Calculated properties

[DFT-r2SCAN] V2NiCuSi2 [Pmc21]: density = 6.24 g/cm³, energy above competing phases = 35 meV/atom, cohesive energy = 5.00 eV/atom, states at Fermi level = 0.53 per eV per atom
[DFT-r2SCAN] Ni7Ca2Ba10K2O27 [C2, #5]: density = 5.63 g/cm³, energy above competing phases = 23 meV/atom, cohesive energy = 4.92 eV/atom, states at Fermi level = 0.31 per eV per atom
[DFT-r2SCAN] Ta2HfLu3Li2O11N [P1, #1]: density = 8.38 g/cm³, energy above competing phases = 49 meV/atom, cohesive energy = 6.94 eV/atom
[DFT-r2SCAN] Pd2Co3V [C2/m, #12]: density = 9.57 g/cm³, energy above competing phases = 121 meV/atom, cohesive energy = 4.54 eV/atom, states at Fermi level = 0.64 per eV per atom
[DFT-r2SCAN] CuZr2Si [P2_1/m, #11]: density = 6.38 g/cm³, energy above competing phases = 83 meV/atom, cohesive energy = 5.56 eV/atom, states at Fermi level = 0.73 per eV per atom
[DFT-r2SCAN] Ti2SiO6 [P2, #3]: density = 3.32 g/cm³, energy above competing phases = 51 meV/atom, cohesive energy = 6.63 eV/atom
[r2SCAN+rVV10] BiSn2Al [R-3m, #166]: density = 7.27 g/cm³, energy above competing phases = 168 meV/atom, cohesive energy = 3.14 eV/atom, states at Fermi level = 0.48 per eV per atom
[r2SCAN+rVV10] AsF6B [R3, #146]: density = 2.99 g/cm³, energy above competing phases = 22 meV/atom, cohesive energy = 4.47 eV/atom
[r2SCAN+rVV10] Hg3(BH4)2Te2 [P1]: density = 6.24 g/cm³, energy above competing phases = 97 meV/atom, cohesive energy = 2.54 eV/atom
[DFT-r2SCAN] Y4B [Cmcm, #63]: density = 4.45 g/cm³, energy above competing phases = 82 meV/atom, cohesive energy = 4.64 eV/atom, states at Fermi level = 0.70 per eV per atom
[r2SCAN+rVV10] InSbO3 [Pnma, #62]: density = 6.73 g/cm³, energy above competing phases = 32 meV/atom, cohesive energy = 4.45 eV/atom
[DFT-r2SCAN] Co2V5 [I4/mmm, #139]: density = 7.07 g/cm³, cohesive energy = 4.78 eV/atom, states at Fermi level = 1.062 per eV per atom
[r2SCAN+rVV10] Co2TaAs3 [P6_3/mmc, #194]: density = 9.88 g/cm³, energy above competing phases = 67 meV/atom, cohesive energy = 4.91 eV/atom, states at Fermi level = 0.51 per eV per atom
[r2SCAN+rVV10] Sc2SnTe5 [Cm]: density = 5.72 g/cm³, energy above competing phases = 42 meV/atom, cohesive energy = 3.98 eV/atom, states at Fermi level = 0.05 per eV per atom
[r2SCAN+D4] Bi3O2S3 [I4/mmm, #139]: density = 7.61 g/cm³, energy above competing phases = 32 meV/atom
[DFT-r2SCAN] RuIn2SbO8 [P2/c, #13]: density = 6.77 g/cm³, energy above competing phases = 3 meV/atom, cohesive energy = 4.58 eV/atom